Calculated properties

At the PBEsol on HSE06 geometries level, the V$_{\mathrm{Ga}}$–Si$_{\mathrm{Ga}}$ center in GaP (charge +1, spin 3/2, about Cs symmetry, nucleus: P with 4 Ga at 2.36 to 2.37 Å, 3.79 Å from the atom with the most spin, mean of 2 alike) (remark: the ground state is unsure; not a gapped ground state in this method) shows a spin-up minus spin-down electron count in the atom's Voronoi cell of 0.051 electrons.
According to rev-vdW-DF2, the reaction Ni(EtCp)2(g) + 2 SiH3N(CH3)2(g) → NiSi2(s) + 2 cyclo[C(CHCH3)CHCHCHCH](g) + 2/7 cyclo[C(CCH2)CHCHCHCH](g) + 2 HCN(g) + 57/7 H2(g) (remark: this method missed its lab check, putting depositions too far uphill) has an electronic reaction energy ΔE$_r$ of 6.09 eV, a ΔG$_{rxn}$ (200 °C, each gas at 1 bar) of -1.10 eV, a ΔG$_{rxn}$ (300 °C, each gas at 1 bar) of -2.30 eV and a ΔG$_{rxn}$ (400 °C, each gas at 1 bar) of -3.52 eV.
At the HSE06//r2SCAN+rVV10 level, Ge(110), with one H on each top Ge atom, after adsorbing 0.7 O per nm² (1.36 nm² cell) (remark: r2SCAN+rVV10 missed its lab check on level shifts) shows a highest occupied energy level in the top half of the slab with respect to vacuum of -4.75 eV and a LUMO level of the upper half of the slab relative to vacuum of -3.35 eV.
According to harmonic transition-state theory on r2SCAN+rVV10//rev-vdW-DF2, the reaction Rh(hfac)(CO)2* + O* → Rh(CO)2* + CF3C(O)2CHC(CF3)O* on Rh(111) (hfac: hexafluoroacetylacetonate) (remark: the same calculation in rev-vdW-DF2 missed its lab check on barriers; a ligand is bound by another atom than usual; the saddle is only one stage's, and another may be higher; DFT didn't follow the whole path; the slab's lower magnetic state isn't used) has a log10 k$_b$ (s⁻¹ per site, unit coverages) at 300 °C of 9.6.
At the ωB97X-D3(BJ) level, the gas-phase protolysis Pt(CH3)2(CO)2 + HBr → Pt(CH3)Br(CO)2 + CH4 shows a singlet TS entropy relative to isolated reactants (T = 298 K, p = 1 bar) of -146.2 J/(mol K) and a vibrational zero-point component of Δ‡H on the singlet PES referenced to the separated reactants of 1.0 kJ mol⁻¹.
At the B2GP-PLYP-D3(BJ)//ωB97X-D3(BJ) level, the gas-phase dissociative ionization e⁻ + YCl2(NHtBu) → YCl(NHtBu)⁺ (rearranged) + Cl + 2 e⁻ (remark: not checked against measurements) shows a thermodynamic threshold energy at 0 K of 10.92 eV.
At the r2SCAN level, O diffusion along the Σ19 (116)[1-10] symmetric tilt grain boundary in bcc Mo (remark: this method missed its lab check) shows a solute segregation energy from the preferred site in bulk molybdenum (negative for binding) of -2.73 eV.
At the HSE06 on r2SCAN+rVV10 geometries level, monolayer CuLaP$_2$Se$_6$ with a CuInP$_2$S$_6$-type structure (polarization up, relaxed from polar initial positions) (remark: not checked against measurements; another form is lower than the polar one) shows a calculated electronic band gap of 2.5 eV.
At the HSE06 on r2SCAN geometries level, a Zn atom (bonded to 5 O; 3.37 Å from the defect) at interstitial H (charge -1; as H on metal; nearest metals In at 1.9 Å, In at 1.9 Å, In at 3.1 Å, In at 3.3 Å and Zn at 3.4 Å) in non-crystalline In-Zn oxide of metal composition In:Zn = 5:1 (remark: such values missed their lab check; a learned potential made the glass; usually not the lowest form at this charge; the sign means little, as η is near 1) shows a ⁶⁷Zn quadrupolar coupling constant C_Q of -26.2 MHz.
At the G0W0@ωB97X-D3(BJ)//ωB97X-D3(BJ) level, gaseous Fe(CO)4(PH3) (name: tetracarbonyl(phosphine)iron) (remark: not checked against measurements) shows a BE of occupied level 13 (levels counted from the highest, degeneracies grouped) of 19.3 eV, a BE of occupied level 14 (levels counted from the highest, degeneracies grouped) of 22.3 eV and a BE of occupied level 15 (levels counted from the highest, degeneracies grouped) of 34.4 eV.
According to PBE0-D3(BJ)//ωB97X-D3(BJ), the gas-phase ligand exchange SiH3N(CH3)2 + SiH(CH3)3 → SiH4 + Si(CH3)3(N(CH3)2) (remark: not checked against measurements) has a reaction enthalpy ΔH$_r$ (298 K) of -11.5 kJ mol⁻¹.
According to optB86b-vdW on r2SCAN geometries, Bi migration by the vacancy mechanism in VN (P-6m2) (on N's site, paired with a vacancy of N) (remark: not checked against measurements; a structure wasn't relaxed in its final electronic state) has a binding energy of the solute–vacancy pair (positive values mean binding) of 0.92 eV.